Task: estimate the rev-vdW-DF2 result for H loss from cyclo[CCH2CH2CHCHCH2CH2CH]* to the surface, giving cyclo[CCH2CH2CHCHCH2CHCH]* + H*, on Rh(100) (remark: this method missed its lab check).
Answer: activation barrier from the adsorbed reactant 0.08 eV

Q: What does r²SCAN+rVV10//rev-vdW-DF2 give for the reaction Cu(CH3NC(CH3)NCH2)* → Cu* + CH3NC(CH3)NCH2* on Cu(111) (remark: the same calculation in rev-vdW-DF2 missed its lab check)?
A: The activation barrier from the adsorbed reactant is 0.31 eV.

Q: What does optB88-vdW//rev-vdW-DF2 give for *(CH3)2NNH2 → *CH3N(CH2)NH2 + *H on CO*-precovered Mo(110), 10.7 CO* nm⁻² (A = 1.12 nm²) (remark: the same calculation in rev-vdW-DF2 missed its lab check on clean surfaces' barriers; the barrier may be too high, as the path starts above the reactants' lowest state; further bonds break past the saddle)?
A: The activation barrier from the adsorbed reactant is 1.04 eV and the energy of the transition state less that on the clean surface, both relative to the gas is 1.39 eV.

Q: What does optB88-vdW//rev-vdW-DF2 give for CHCHCCCHCHC* → CCHCHCC* + C2H2* on Ir(100) (remark: the same calculation in rev-vdW-DF2 missed its lab check)?
A: The activation barrier from the adsorbed reactant is 1.36 eV.

Q: What does r²SCAN+rVV10//rev-vdW-DF2 give for the reaction HfCp2(NH)Cl* → Hf(HCl)Cp2N* on Hf/N-terminated HfN(100) (remark: the same calculation in rev-vdW-DF2 missed its lab check; the barrier may be far too high, as the path may not begin at the reactant's lowest pose; the path's real top is probably higher; probably too high; only an estimate, as no saddle converged; a reactant or product has no intact minimum)?
A: The activation barrier from the adsorbed reactant is 4.05 eV.

Q: What does rev-vdW-DF2 give for SiH3N(CH3)2(ads) → SiH2N(CH3)2(ads) + H(ads) on TiSi2(111) (C54 phase, Si termination, Si precoverage 8.8 nm⁻²) (A = 1.36 nm²) (remark: this method missed its lab check on clean surfaces' barriers)?
A: The activation barrier from the adsorbed reactant is 0.67 eV, the reverse activation barrier from the separately adsorbed products is 0.91 eV and the energy of the transition state relative to the gas-phase reactant is -0.21 eV.

Q: What does RPBE//rev-vdW-DF2 give for the decomposition of AlCl3* to AlCl2* + Cl* over Al/Ir-terminated IrAl(110) in the presence of preadsorbed atomic fluorine (9.8 atoms/nm²) (A = 1.02 nm²) (remark: the surface itself rearranges; the layer rearranges into a lower form than its reference; an adsorbed state may be short-lived; it may split as it lands; the layer has a lower arrangement that the search missed; counts from the reactant's rearranged layer; the search may have missed a lower arrangement of the layer; may include a further rebuilding of the surface)?
A: The activation barrier from the adsorbed reactant is 0.05 eV.

Q: What does optB88-vdW//rev-vdW-DF2 give for CH3OH* → CH3* + OH* on C2H5-precovered Ru(10-15) (5.9 C2H5/nm²) (A = 1.35 nm²) (remark: the same calculation in rev-vdW-DF2 missed its lab check on clean surfaces' barriers; the layer has a lower arrangement that the search missed; the search may have missed a lower arrangement of the layer)?
A: The activation barrier from the adsorbed reactant is 1.58 eV and the energy of the transition state relative to the gas-phase reactant is 1.08 eV.

Q: What does RPBE//rev-vdW-DF2 give for the bond scission of adsorbed CH2CC that gives CH2* and C2* on the Al-terminated (100) surface of NiAl?
A: The activation barrier from the adsorbed reactant is 1.64 eV.

Q: What does rev-vdW-DF2 give for H atom transfer from adsorbed CH3N(CH3)CH2CH2NCH3 to the Al-terminated Ni2Al3(10-11) surface, leaving CH3N(CH3)CH2CH2NCH2* (remark: this method missed its lab check; the barrier may be too low, as DFT didn't follow the whole path)?
A: The activation barrier from the adsorbed reactant is 1.08 eV.

Q: What does optB88-vdW//rev-vdW-DF2 give for the reaction AlH(CH3)2* → Al(CH3)2* + H* on Al-terminated γ-TiAl(110) precovered with 17.5 Al per nm² (A = 1.37 nm²) (remark: the same calculation in rev-vdW-DF2 missed its lab check on clean surfaces' barriers; an adsorbed state may be short-lived)?
A: The activation barrier from the adsorbed reactant is 0.57 eV and the reverse activation barrier from the separately adsorbed products is 0.24 eV.

Q: What does RPBE//rev-vdW-DF2 give for the reaction Ru(C6H6)(chd)* → Ru(C6H6)* + chd* on Al-terminated RuAl(100) precovered with 6.2 CH3 per nm² (1.61 nm² cell, chd: 1,3-cyclohexadiene) (remark: the path may rise further; only an estimate, as no saddle converged; further bonds break past the saddle; the reactant is unbound in this method, so this means little)?
A: The activation barrier from the adsorbed reactant is 5.75 eV.

Task: estimate the rev-vdW-DF2 result for CNH2* dissociation into NH2* and C* on Mo/Si-terminated t-MoSi2(110) (remark: this method missed its lab check).
Answer: activation barrier from the adsorbed reactant 1.27 eV

Q: What does optB88-vdW//rev-vdW-DF2 give for the reaction SiH3CH3* → SiH2CH3* + H* on Ni/Si-terminated NiSi(010) (axes b < a < c) (remark: the same calculation in rev-vdW-DF2 missed its lab check; the barrier may be too low, as DFT didn't follow the whole path)?
A: The activation barrier from the adsorbed reactant is 0.14 eV and the energy of the transition state relative to the gas-phase reactant is -0.65 eV.

Q: What does optB88-vdW//rev-vdW-DF2 give for the Co(CO)2* → Co(CO)* + CO* step on a mixed Al/Co-terminated CoAl(110) slab carrying 6.6 co-adsorbed CO per nm² beforehand (A = 0.91 nm²) (remark: the same calculation in rev-vdW-DF2 missed its lab check on clean surfaces' barriers; the program warned about an electronic state; the layer rearranges into a higher form than its reference, and a lower one may exist)?
A: The activation barrier from the adsorbed reactant is 0.80 eV.

Task: estimate the RPBE//rev-vdW-DF2 result for the reaction AlH3(N(CH3)3)* → AlH2(N(CH3)3)* + H* on Al/Rh-terminated RhAl(110) precovered with 15.8 Al per nm² (1.01 nm² cell) (remark: the surface itself rearranges; an adsorbed state may be short-lived; the barrier may be too high, as the path starts above the reactants' lowest state).
Answer: activation barrier from the adsorbed reactant 0.54 eV

Task: estimate the rev-vdW-DF2 result for N2(ads) → 2 N(ads) on Si-terminated NbSi2(10-12), Si precoverage 15.6 nm⁻² (A = 1.53 nm²) (remark: this method missed its lab check on clean surfaces' barriers; the surface itself rearranges; the layer rearranges into a lower form than its reference; an adsorbed state may be short-lived; the layer has a lower arrangement that the search missed; the barrier may be far too high, as the path may not begin at the reactant's lowest pose; the layer is metastable).
Answer: activation barrier from the adsorbed reactant 1.42 eV

Task: estimate the optB88-vdW//rev-vdW-DF2 result for the elementary step AlI3* → AlI2* + I* on the Al termination of Al3Ti(110) at 17.9 nm⁻² Ti precoverage (A = 1.4 nm²) (remark: the same calculation in rev-vdW-DF2 missed its lab check on clean surfaces' barriers; the surface itself rearranges; the program warned about an electronic state; an adsorbate has partly split; it may split as it lands; the saddle is mainly another motion than the bond's breaking; further bonds break past the saddle).
Answer: activation barrier from the adsorbed reactant 0.03 eV

Task: estimate the optB88-vdW//rev-vdW-DF2 result for the reaction Ti(cyclo[CCHCHCHCH])* → Ti* + cyclo[CCHCHCHCH]* on Si/Ti-terminated Ti5Si3(0001) (remark: the same calculation in rev-vdW-DF2 missed its lab check; the program warned about an electronic state; the saddle has no imaginary mode on a rigid slab).
Answer: activation barrier from the adsorbed reactant 0.74 eV

Task: estimate the optB88-vdW//rev-vdW-DF2 result for the reaction SiF* → F* + Si* on Si-terminated tetragonal WSi2(112) precovered with 12.1 O per nm² (1.24 nm² cell) (remark: the same calculation in rev-vdW-DF2 missed its lab check on clean surfaces' barriers; the surface itself rearranges; the layer rearranges into a higher form than its reference, and a lower one may exist; an adsorbed state may be short-lived; may include a further rebuilding of the surface).
Answer: activation barrier from the adsorbed reactant 0.48 eV

Q: What does optB88-vdW//rev-vdW-DF2 give for the reaction Mo((CH3)3CN)(N(CH3)2)2* → Mo((CH3)3CN)(N(CH3)2)* + N(CH3)2* on Si-terminated Mo5Si3(110) (remark: the same calculation in rev-vdW-DF2 missed its lab check; the barrier may be too low, as DFT didn't follow the whole path)?
A: The activation barrier from the adsorbed reactant is 0.05 eV.

Q: What does optB88-vdW//rev-vdW-DF2 give for the surface reaction SiBr2Cl2* → SiBrCl2* + Br* over ZrSi2(021), Si-terminated, axes c < a < b (remark: the same calculation in rev-vdW-DF2 missed its lab check; DFT didn't follow the whole path)?
A: The activation barrier from the adsorbed reactant is 0.22 eV and the energy of the transition state relative to the gas-phase reactant is -0.34 eV.

Task: estimate the r²SCAN+rVV10//rev-vdW-DF2 result for the dissociation of SiH3N(C(CH3)(NCH(CH3)2))(CH(CH3)2)* into SiH2N(C(CH3)(NCH(CH3)2))(CH(CH3)2)* and H* on the Si-terminated CoSi2(111) surface (remark: the same calculation in rev-vdW-DF2 missed its lab check; a lower, chelated state may have been missed).
Answer: activation barrier from the adsorbed reactant 0.32 eV

Task: estimate the r²SCAN+rVV10//rev-vdW-DF2 result for the reaction SiH3N(CH3)2* → SiH2N(CH3)2* + H* on Si-terminated IrSi(011) (axes b < a < c) precovered with 2.5 CH2CHCH2 per nm² (1.57 nm² cell) (remark: the same calculation in rev-vdW-DF2 missed its lab check on clean surfaces' barriers; the layer rearranges into a higher form than its reference, and a lower one may exist; it may split as it lands).
Answer: activation barrier from the adsorbed reactant 0.15 eV

Q: What does RPBE//rev-vdW-DF2 give for Ni(CH2CHCH2)2* → Ni(CH2CHCH2)(CH2CCH2)* + H* on the Si-terminated NiSi2(111) surface with 5.2 CH3/nm² preadsorbed (A = 1.15 nm²) (remark: the surface itself rearranges; the reactant is unbound in this method, so this means little)?
A: The activation barrier from the adsorbed reactant is 1.79 eV.